* am-InGaZnO4, O atom (bonded to 1 In and 2 Ga; 2.86 Å from the defect) at an O vacancy holding one H (charge -1; as H on metal; the missing O was bonded to 1 In and 2 Ga; nearest metals Ga at 1.5 Å, Zn at 1.6 Å, Zn at 2.3 Å, Ga at 2.5 Å and Ga at 3.0 Å): LAK on r²SCAN geometries (remark: such values missed their lab check; a learned potential made the glass; metals trap two of the electrons, and in HSE06 such forms are almost never as stable as charge +1) ¹⁷O quadrupolar coupling constant C_Q 5.81 MHz